With DFT (r2SCAN), we obtain for an O atom (bonded to 2 In and 1 Ga; 2.83 Å from the defect) at an O vacancy holding two H (charge +2; as one H on metal and a hydroxyl; the missing O was bonded to 1 In, 1 Ga and 1 Zn; nearest metals Ga at 1.6 Å, Zn at 2.0 Å, Zn at 3.0 Å, In at 3.0 Å and In at 3.6 Å) in a-InGaZnO₄ at a low density of 5.24 g/cm³ (remark: not checked against measurements; a learned potential made the glass; without the cell's charged background, about 0.2 eV higher per unit of positive charge; with the core hole its sign may differ) an initial-state O 1s binding-energy shift (relative to its element's mean in the defect-free film) of 0.19 eV and an initial-state O 1s binding-energy shift (relative to the same atom without the defect) of 0.32 eV.
With DFT (r2SCAN), we obtain for an O atom (bonded to 1 Ga and 3 Zn; 3.25 Å from the defect) at interstitial H (charge -1; as H on metal; nearest metals Zn at 1.7 Å, Zn at 1.7 Å, Zn at 2.9 Å, Ga at 3.0 Å and Zn at 3.3 Å) in amorphous indium gallium zinc oxide with an atomic ratio of In:Ga:Zn = 1:3:6 (remark: not checked against measurements; a learned potential made the glass; usually not the lowest form at this charge; includes a lasting rearrangement of the glass; without the cell's charged background, about 0.2 eV higher per unit of positive charge; with the core hole its sign may differ) an initial-state O 1s binding-energy shift (relative to its element's mean in the defect-free film) of 0.42 eV and an initial-state O 1s binding-energy shift (relative to the same atom without the defect) of 0.05 eV.
Calculations on an O atom (bonded to 2 Ga and 1 Zn; 3.23 Å from the defect) at an O vacancy (charge +2; the missing O was bonded to 2 Ga and 1 Zn; nearest metals Ga at 2.1 Å, Zn at 2.4 Å, Zn at 3.1 Å, Ga at 3.2 Å and Zn at 3.5 Å) in amorphous indium gallium zinc oxide with an atomic ratio of In:Ga:Zn = 1:1:2 with DFT (r2SCAN) (remark: not checked against measurements; a learned potential made the glass; without the cell's charged background, about 0.2 eV higher per unit of positive charge; with the core hole its sign may differ) yield an initial-state O 1s binding-energy shift (relative to its element's mean in the defect-free film) of 0.12 eV and an initial-state O 1s binding-energy shift (relative to the same atom without the defect) of 0.09 eV.
With DFT (r2SCAN), we obtain for an O atom (bonded to 2 In and 2 Zn; 2.27 Å from the defect) at interstitial H (charge +1; as a hydroxyl; nearest metals In at 2.4 Å, In at 2.5 Å, In at 2.6 Å, Ga at 3.1 Å and In at 3.1 Å) in amorphous indium gallium zinc oxide with an atomic ratio of In:Ga:Zn = 3:1:1 (remark: not checked against measurements; a learned potential made the glass; without the cell's charged background, about 0.2 eV higher per unit of positive charge; with the core hole its sign may differ) an initial-state O 1s binding-energy shift (relative to its element's mean in the defect-free film) of -0.14 eV and an initial-state O 1s binding-energy shift (relative to the same atom without the defect) of 0.12 eV.